Simulation summary

crystal  symmetry  case  method  remark  result
C  Fd-3m  Mg on C's site next to a vacancy of C, charge +1, spin 3/2, about C2h symmetry  PBEsol on HSE06 geometries  a state with opposed spins is lower; the ground state is unsure; not a gapped ground state in this method  total carbon spin population 2.84 electrons; total magnesium spin population 0.16 electrons
monoclinic HfO2  P21/c, #14  (Li_i–C_O) defect complex, defect charge 0, S = 1/2, O position (4 × Hf, d_avg = 2.20 Å), ~C1 point symmetry  PBEsol on HSE06 geometries  -  total carbon spin population 0.64 electrons; total hafnium spin population 0.12 electrons; total lithium spin population 0.00 electrons; total oxygen spin population 0.24 electrons
4H-SiC  P63mc, #186  substitutional vanadium impurity at the Si site next to Si on the C site, 4H, q = -1, S = 1, kk configuration (quasi-cubic C and Si sites), C3v symmetry  DD-PBE0 on HSE06 geometries  -  total carbon spin population 0.17 electrons; total silicon spin population 0.20 electrons; total vanadium spin population 1.64 electrons